DFT results

HSE06+D3(BJ) run on PS2 (P-3m1), on the lattice of AsS2 finished: theoretical energy gap = 0.0 eV
MACE-MPA-0 (machine-learned potential) run on Zn3PrBi2 (P-3m1) finished: minimum optical phonon frequency ω_min at the Γ point (imaginary modes negative) = 55.54 cm^-1